First-principles data

r2SCAN predicts that NiSi/3C-SiC(001) has an interface energy of 1.90 J/m^2.

r²SCAN with HSE06 band edges gives GaY on an a-HfO2 substrate (remark: a learned potential made the glass; doubtful) a Schottky barrier Φp of 4.526 eV.

HSE06 with spin–orbit coupling predicts that the Ge/Ge0.71875Si0.28125 heterojunction (substrate: Ge(001)) has an electron barrier from Ge into Ge0.71875Si0.28125 of -0.114 eV, a hole barrier from Ge into Ge0.71875Si0.28125 of 0.172 eV, a theoretical energy gap of Ge of 0.716 eV and a theoretical energy gap of Ge0.71875Si0.28125 of 0.774 eV.

r²SCAN with HSE06 band edges predicts that AlIr on an a-SiO2 substrate (remark: a learned potential made the glass; doubtful) has a Schottky barrier Φp of 5.089 eV.